Calculated properties

Compound; System; Theory; Remark; Result
CNH2(a) → NH2(a) + C(a), NiAl(100), Al termination; -; harmonic transition-state theory on optB88-vdW//rev-vdW-DF2; the same calculation in rev-vdW-DF2 missed its lab check on barriers; "log10 of the forward rate constant in s⁻¹ (200 °C) 9.6; log10 of the forward rate constant in s⁻¹ (300 °C) 10.3; log10 of the forward rate constant in s⁻¹ (400 °C) 10.7; log10 of the backward rate constant in s⁻¹ (300 °C, per site at unit coverages) -9.3"
non-crystalline Ga2O3; "Ga atom (bonded to 4 O; 3.99 Å from the defect) at an O vacancy holding two H (charge +2; as one H on metal and a hydroxyl; the missing O was bonded to 3 Ga; nearest metals Ga at 1.8 Å, Ga at 1.9 Å, Ga at 2.3 Å, Ga at 3.0 Å and Ga at 3.7 Å)"; DFT-r2SCAN; "such values missed their lab check; a learned potential made the glass; the sign means little, as η is near 1"; "quadrupole coupling C_Q of ⁷¹Ga -8.2 MHz; field-gradient asymmetry η 0.92"